First-principles data

Pb7Zr3O20 [Cmmm] by r²SCAN -> density 8.23 g/cm³, energy above competing phases 41 meV/atom, cohesive energy 4.84 eV/atom